DFT results

## FePdSb2Zr2 [No. 122]
r2SCAN results
E(VB) − E(VB−1): 0.00 eV

## Ac4N2STe2 [No. 12]
r²SCAN+rVV10 results
modulus of rigidity: 28.5 GPa
E: 72.5 GPa
Poisson ratio (ν): 0.27
D_calc: 7.74 g/cm3
incompressibility K: 52.4 GPa
A_U: 0.28

## GeInS5Sr2 [No. 36]
r2SCAN results
V/N: 23.7 A^3/atom

## BaIrNiZn [No. 160]
r2SCAN results
remark: metallic, and in good metals electrons carry most of the heat
electronic thermal conductivity LσT at 300 K (Wiedemann–Franz): 22 W m-1 K-1
B/G: 3.29
longitudinal wave speed c_L: 3.60 km/s
S-wave velocity V_S: 1.67 km/s
Debye-averaged speed of sound: 1.88 km/s
Debye temp.: 201 K
minimum lattice contribution to the thermal conductivity: 0.49 W m-1 K-1

## Sc10Bi3Sb3 [P-62m]
r2SCAN results
E_form: -0.82 eV per atom

## Ba2MgO6Po [No. 225]
r²SCAN + SOC results
hole-band spin splitting: 0.00 meV
valence-band spin-splitting strength α_v: 0.00 eV Å
spin splitting of the conduction band: 0.00 meV
conduction-band spin-splitting constant α: 0.00 eV Å

## Cr3PdN [P-4m2]
r2SCAN results
E_form: -0.38 eV per atom

## MnPt5Sn [No. 123]
r2SCAN results
E_form: -0.46 eV per atom

## ZrAg2Zn [F-43m]
r2SCAN results
average Bader volume of Zr: 15.0 Å³
average Bader volume of Ag: 19.3 Å³
average Bader volume of Zn: 16.4 Å³

## LaMg5Ni [Cmcm]
r2SCAN results
DOS at E_F: 0.35 per eV per atom

## Pd2RhTa [No. 123]
r2SCAN results
average interband contribution to Im(ε) in the 800–2500 nm range: 22

## O6Ra2UY [No. 87]
r²SCAN+U results
mean atoms-in-molecules (AIM) charge on Ra: 1.61 e
mean atoms-in-molecules (AIM) charge on Y: 2.22 e
mean atoms-in-molecules (AIM) charge on U: 2.76 e
mean atoms-in-molecules (AIM) charge on O: -1.37 e

## Br2ClCu2Tl [No. 63]
r²SCAN+rVV10 results
E_form: -0.62 eV per atom

## BiO6V2 [No. 2]
HSE06 results
magnitude of the largest V magnetic moment within atomic spheres: 0.71 μ_B

## Al6BaPt4 [No. 187]
r2SCAN results
remark: metallic, and in good metals electrons carry most of the heat
B/G: 2.35
longitudinal wave speed c_L: 4.75 km/s
S-wave velocity V_S: 2.48 km/s
Debye-averaged speed of sound: 2.77 km/s
Debye temp.: 317 K
minimum lattice contribution to the thermal conductivity: 0.80 W m-1 K-1

## B2O3 [P212121]
r2SCAN results
B/G: 1.05
longitudinal wave speed c_L: 11.2 km/s
S-wave velocity V_S: 7.24 km/s
Debye-averaged speed of sound: 7.94 km/s
Debye temp.: 1226 K
minimum lattice contribution to the thermal conductivity: 3.8 W m-1 K-1
observed: B2O3 (amorphous): longitudinal speed of sound = 3.47 km/s (290 K), Debye temperature = 276 K (from elastic constants); B2O3 (amorphous, glass): transverse speed of sound = 1.933 km/s (ultrasonic)